Computed values

We ran r2SCAN on CSi5 (P-6m2) and found that its enthalpy of formation is 0.28 eV/atom. We ran PET-MAD-S 1.6 (machine-learned potential) on trigonal CaCd2PSb (P3m1, trigonal) and found that its enthalpy of formation is -0.62 eV/atom. Experiment gives ZnO (wurtzite, P63mc) a formation enthalpy of -350 kJ/mol (300 K). We ran PBE on tetragonal ZnO (P42/mnm, tetragonal) and found that its enthalpy of formation is -1.41 eV/atom. We ran revPBE on trigonal MgZn2S3 (P3m1, trigonal) (remark: doubtful: it includes the strain energy of another functional's geometry) and found that its enthalpy of formation is -0.95 eV/atom.